First-principles data

In5GaP2As4 (P4mm) (at 4.5 GPa) was studied in r2SCAN, where its lattice constant a equals 3.882 Å, its lattice constant c equals 16.40 Å, its density equals 6.756 g/cm³, its mean distance to the nearest neighbour equals 2.665 Å, its shortest distance from P to its first shell of neighbours equals 2.635 Å and its longest distance from P to its first shell of neighbours equals 2.745 Å. Within PBEsol, Cd2SeTe (R3m) is found to have a bulk modulus of 46 GPa.